DFT results

GGA-PBEsol run on cubic As1 Cu1 Pd2 (#225) finished: density of states within about 0.2 eV of the Fermi level = 0.414 states/eV per atom, mean Fermi velocity = 6.431 10⁵ m/s, Drude plasma energy (mean over directions) = 5.920 eV, resistivity times mean free path, ρλ (mean over directions) = 9.695 10⁻¹⁶ Ω m²
HSE run on ZnSiAs2 (R3m) finished: density of states within about 0.2 eV of the Fermi level = 0.042 states/eV per atom
vdW-DF3-opt2 run on tetragonal Ga1 Mg2 Rh4 Si1 (#123) finished: density of states within about 0.2 eV of the Fermi level = 0.185 states/eV per atom
HSE run on orthorhombic Al1 As1 Ga2 P4 (#38) finished: density of states within about 0.2 eV of the Fermi level = 0.161 states/eV per atom
r²SCAN+SOC run on orthorhombic Ag5 Ni1 (#65), +0.75% (001) biaxial strain finished: density of states within about 0.2 eV of the Fermi level = 0.358 states/eV per atom
TPSS run on Pb3As4 (P-43m) finished: density of states within about 0.2 eV of the Fermi level = 0.128 states/eV per atom
optB88-vdW+SOC run on rhombohedral Co1 La2 Ni1 S6 (#148) finished: density of states within about 0.2 eV of the Fermi level = 0.597 states/eV per atom
WC run on tetragonal Cd1 Pt1 W1 (#129), +1.5% (001) biaxial strain finished: density of states within about 0.2 eV of the Fermi level = 0.500 states/eV per atom